Calculations on monoclinic SrCa₃Pd₄Cu₂Ge₆ (Cm) with DFT-HSE06 yield a computed VBM–CBM gap of 0.00 eV.

Calculations on zinc-blende InP (F-43m) with DFT (LDA) yield a computed VBM–CBM gap of 0.35 eV. In experiments on it, the band gap is 1.35 eV (cubic (-43m)).

With HSE12s, we obtain for the (100) surface of Na2BaSiSe4 (I-42m) (11.1 Å film) a computed VBM–CBM gap of 3.09 eV.

With DFT-HSE06, we obtain for the (11-20) surface of TaNi2P2 (P-3m1) (14.6 Å film) a computed VBM–CBM gap of 0.00 eV.

Calculations on tetragonal MgPd₂Zn (P4/mmm) with HSEsol+SOC yield a computed VBM–CBM gap of 0.00 eV.

Calculations on the (110) tetragonal La₂Pd₂O₅ surface (P4₂/m) (9.4 Å film) with TASK yield a computed VBM–CBM gap of 1.21 eV.

Calculations on the (110) orthorhombic Sc₃CP surface (Cmcm) (13.3 Å film) with optPBE-vdW yield a computed VBM–CBM gap of 0.00 eV.

Calculations on monoclinic TaNbAsP (Cm) with BLYP yield a computed VBM–CBM gap of 0.00 eV.

Calculations on the (111) cubic Mg₆Si₂N surface (Fm3̄m) (9.8 Å film) with DFT-HSE06 yield a computed VBM–CBM gap of 0.58 eV.

Calculations on the (100) tetragonal Ag₂CuSbTe₄ surface (I4̄2m) (12.4 Å film) with DFT-PBEsol yield a computed VBM–CBM gap of 0.00 eV.

With DFT-HSE06, we obtain for triclinic Ag₂Tl₂S₃Te (P1) a computed VBM–CBM gap of 0.34 eV.

With DFT-HSE06, we obtain for cubic Mg₂GeSe₄ (Fd3̄m) a computed VBM–CBM gap of 0.19 eV. Measurements on Mg2GeSe4 (orthorhombic, Pnma) find a band gap of 2.02 eV (single crystal).

Calculations on the (11-20) surface of Ca2LaAg2Ge2 (R-3m) (6.8 Å film) with DFT-HSE06 yield a computed VBM–CBM gap of 0.00 eV.

Calculations on the (100) orthorhombic RbCuO₂ surface (Cmcm) (12.1 Å film) with DFT-PBEsol yield a computed VBM–CBM gap of 0.33 eV.

With DFT-HSE06, we obtain for the (001) monoclinic silver metaborate surface (C2/c) (5.7 Å film) a computed VBM–CBM gap of 4.01 eV.

Calculations on the (101) tetragonal NiAuSn₄ surface (P4/mmm) (11.2 Å film) with PBEsol+DMFT yield a computed VBM–CBM gap of 0.00 eV.

Calculations on rhombohedral Ta₃V₃Si₂ (R32) with DFT-HSE06 yield a computed VBM–CBM gap of 0.00 eV.

With DFT-PBEsol, we obtain for the (0001) hexagonal ErH₃O₃ surface (P6₃/m) (7.0 Å film) (remark: not the ground state; doubtful: the cells may be in different spin or electronic states, so their differences needn't come from the stated change) a computed VBM–CBM gap of 0.63 eV.

With DFT-HSE06, we obtain for the (100) monoclinic Ca₂Pd₂Au₃ surface (C2/m) (13.4 Å film) a computed VBM–CBM gap of 0.00 eV.

With HISS, we obtain for a 2D sheet of monoclinic Bi₂Sb₂Ga₂Te₉ (C2/m) (2 layers) a computed VBM–CBM gap of 0.56 eV.

Calculations on hexagonal SbSeCl (P6₃mc) with GW (G0W0@HSE06) yield a computed VBM–CBM gap of 1.88 eV.

With DFT-r2SCAN, we obtain for the (010) monoclinic MgCd₃S₃Se surface (Cm) (6.2 Å film) a computed VBM–CBM gap of 2.44 eV.

With DFT-HSE06, we obtain for a (100)-cut slab of Hf₄TiC₅ (about 7 Å thick ({310} on the underlying cubic axes), with Si for the outermost C) a computed VBM–CBM gap of 0.00 eV.

Calculations on the (001) surface of NdSF (P4/nmm) (6.8 Å film) with HISS yield a computed VBM–CBM gap of 3.05 eV. In experiments on bulk NdSF (tetragonal, PbFCl type, P4/nmm), the optical gap is 2.6 eV (diffuse reflectance).

Calculations on the (101̄0) hexagonal UPtSn surface (P6̄2m) (6.3 Å film) with PBEsol+D3(BJ)-ATM yield a computed VBM–CBM gap of 0.00 eV.

With DFT-HSE06, we obtain for monoclinic Al₄In₃GaN₈ (Cm) a computed VBM–CBM gap of 2.06 eV.

Calculations on a 2D sheet of triclinic ZrSe₂Br₂ (P1̄) (2 layers) with HSE06+D3 yield a computed VBM–CBM gap of 2.21 eV.

Calculations on the (100) orthorhombic La₂NiGaSi₂ surface (Imm2) (4.1 Å film) with HSE03 yield a computed VBM–CBM gap of 0.00 eV.

With DFT-r2SCAN, we obtain for the (101) tetragonal Mn₂Co₄Ga₂C surface (I4/mmm) (16.8 Å film) a computed VBM–CBM gap of 0.00 eV.

Calculations on the (112̄0) rhombohedral LaYAsSb surface (R3m) (4.3 Å film) with r2SCAN+SOC yield a computed VBM–CBM gap of 1.13 eV.

With DFT-PBEsol, we obtain for the (112̄0) hexagonal V₄AlC₂P surface (P6̄m2) (5.9 Å film) a computed VBM–CBM gap of 0.00 eV.

Calculations on the (112̄0) trigonal BaYPd₂Ga₂ surface (P3̄m1) (9.0 Å film) with HISS yield a computed VBM–CBM gap of 0.00 eV.